LiGeBiTe3 in P3m1 by DFT-LDA => computed minimum vertical band gap 0.876 eV
CuSi in Immm by DFT (PBEsol) => computed E_gap 0.00 eV